Calculated properties

With rev-vdW-DF2, we obtain for an ordered monolayer of the amine C12H27N (R-NH2 → RNH2*, R = dodecyl) on rutile GeO2, clean (110) surface (coverage 2.8 molecules nm⁻², 1 per surface cell) (remark: this kind of calculation missed its lab check; sensitive to the slab's thickness) a monolayer thickness d between the uppermost atoms of the uncoated substrate and of the molecules, neglecting H of 8.2 Å.
Calculations on an individual Al adatom at the Os(0001) B-step with triangular microfacets with transition-state theory on RPBE with r2SCAN+rVV10's prefactor (remark: the same calculation in r2SCAN+rVV10 missed its lab check on barriers) yield a terrace site-to-site jump frequency per path at 25 °C of 4.5e+08 s⁻¹, a terrace site-to-site jump frequency per path at 100 °C of 2.8e+09 s⁻¹, a terrace site-to-site jump frequency per path at 250 °C of 2.3e+10 s⁻¹ and a terrace site-to-site jump frequency per path at 400 °C of 7.4e+10 s⁻¹.
With hybrid DFT (HSE06), we obtain for the Y_Zr-Y_Zr complex in monoclinic zirconium oxide (charge -1, spin 1/2, about C1 symmetry, nucleus: Y with 7 O at 2.18 to 2.32 Å, part of the defect, 2.27 Å from the atom with the most spin) (remark: this charge is never the stable one) an integrated spin magnetization in the atom's Voronoi volume of -0.004 electrons, a net s-electron spin within the atom's projector augmented-wave sphere of -0.001 electrons, a local p-channel spin population (PAW-sphere projection) of -0.004 electrons and a d-orbital spin population in the atom's PAW sphere of -0.007 electrons.
Calculations on Zr_Zn at the 180° (21-30) domain wall in wurtzite ZnO (kinked IDB*, kink spacing 2½ cells, migrating by kink motion, charge state +2, one defect per 89 Å² of wall) with r2SCAN+rVV10 (remark: not checked against measurements; uncorrected for its images' field, which can attract the wall) yield an Ea for the wall step through the defect, easier direction of 0.076 eV, an energy barrier for the DW to step through the point defect, hard direction of motion of 0.078 eV, an overall energy barrier for the domain wall to pass the defect, easier direction of 0.757 eV and an overall migration barrier of the domain wall past the defect in the harder direction of 0.760 eV.
With B3LYP-D4/C-PCM, we obtain for the second reaction intermediate (IM2) in the aqueous-phase Al–P scission of the AlP model cluster Al(OH)2(H2O)-PH2 by HF (3 further explicit waters, etchant at 1 mol/L, a path on which the metal first binds the new group; at this point: with the bond whole and a new group other than water on the metal) an Al–P_LG distance (LG: leaving group) of 2.776 Å, an internuclear separation R(Al–F) of the new bond of 1.732 Å and an entering group–reaction centre–leaving group bond angle of 83 °.
With hybrid DFT (HSE06), we obtain for interstitial Fe in HfO2 [Pca21] (remark: a lower state may be missing; this method missed its lab check on levels) an emission FWHM at 300 K for hole capture in charge state +1 of 0.64 eV.
With HSE06 on r2SCAN geometries, we obtain for InAlP2, P-4m2 phase, with 6.25% of P replaced by S (1.4 × 10^21 cm^-3) (atomically ordered alloy, neutral dopants on a regular lattice, r2SCAN cell of the dopant-free crystal, SOC off) (remark: not checked against measurements) a ΔEC on doping, lowest sublevel of the split edge of -0.291 eV, a CB-edge spectral weight in the lowest split level of 37 %, a doping-induced energy shift of the second level from the bottom of the split CB edge manifold of 0.014 eV and a fraction of conduction-band-edge spectral weight in the second lowest of the split levels of 59 %.
With PBEsol on r2SCAN geometries, we obtain for iridium interstitial migration in niobium(III) nitride [P-6m2, No. 187] (remark: not checked against measurements) an Em in the (001) plane of 1.86 eV, an upper-bound activation energy for migration in three dimensions of 2.81 eV and a dissolution energy of Ir at the rate-limiting saddle point (reference: bulk iridium) of 13.25 eV.
Calculations on a C atom (in C4H10Ga; bonded to 3 H and C; one of 2 alike) of the adsorbed product of the step O-H* + GaEt3 → O-GaEt2* + C2H6 on In2O3(111) (bixbyite, hydroxylated, bridging OH: 3.4 nm⁻²) (at a coverage of 0.56/nm²) with PBEsol ΔSCF on r2SCAN+rVV10 geometries (remark: its lab check passed, but had no case like this; the product may have lower forms) yield a C 1s BE (vs. E_vac of the adsorbate-free surface, one-point calibration to experiment) of 288.76 eV.
With r2SCAN+rVV10, we obtain for the band of the antisymmetric Mo-O stretch of O bonded to Mo (one mode per cell) at the reacting site before the step O-H* + O-MoO2Cl* → (O)2MoO2* + HCl (earlier: MoO2Cl2 binds at O-H and loses Cl as HCl) on Si(100)-(2×1) with 0.5 ML OH and 0.5 ML H (one of each on every dimer, OH all on one side of the row) (cell area 1.2 nm²) a harmonic vibrational frequency of 962 cm⁻¹ and a harmonic frequency of the deuterated isotopologue (D replacing H) of 962 cm⁻¹.
With ωB97M-V/SMD//B3LYP-D4, we obtain for the Cl2-induced oxidation in water of the In–As linkage in an In(OH)2(H2O)–AsH2 cluster representing InAs (with 3 extra water molecules treated explicitly, 1 mol L⁻¹ etchant, oxidation via a multistep mechanism) (remark: this method missed its lab check; no saddle was found, so a constrained structure stands in for it; includes the metal's uptake of water; the metal may hold too few waters) an electronic energy of the first transition state relative to the separated reactants (In-Cl forms, As-Cl forms and Cl-Cl breaks) of -63.6 kJ/mol, a second-transition-state electronic energy ΔE measured from the isolated reactants (As–O bond making) of -336.0 kJ mol⁻¹ and an electronic energy of the third saddle point (In-As breaking) relative to the separated-reactant limit of -336.0 kJ mol⁻¹.
With ωB97M-V/SMD//B3LYP-D4 with no outer waters and a literature proton hydration energy, we obtain for the reaction [Y(C4H4O6)(H2O)5]⁺ + H2O = [Y(C4H3O6)(H2O)6] + H⁺ in water (ligand, in any protonation state: L-tartrate) (remark: this method missed its lab check; the method's mean absolute error on like measurements is 4.1 log units) an acid dissociation constant (pKa) at 25 °C of 10.0 and a standard Gibbs free energy of reaction at 25 °C of 56.9 kJ mol⁻¹.